formula; case; functional; remark; result
a bilayer of GaSe-type GaInSe2 (Se-Ga-In-Se from the bottom) on SnSe2 with its upper layer shifted 5/6 of the cell's long diagonal from AbC CaaC stacking; sites lettered from the bottom, anions in capitals, strained to a common lattice, AbC AbbA is at 1/3; r2SCAN+rVV10; not checked against measurements; "energy relative to AbC AbbA stacking 52.59 meV per unit cell; vertical distance between the nearest atomic planes of adjacent layers 3.609 angstrom; potential step (top vacuum minus bottom vacuum) -227.8 mV"
bilayer of GaSe-type Ga2SSe (Se-Ga-Ga-S from the bottom) on SnS2 in AbC CaaC stacking; atomic planes listed from the bottom, A/B/C for anions, layers strained to share one in-plane unit cell; HSE06-D3(BJ) on r2SCAN+rVV10 geometries; "not checked against measurements; sensitive to the layer spacing, which this method didn't relax"; energy relative to AbC AbbA stacking 106.99 meV per unit cell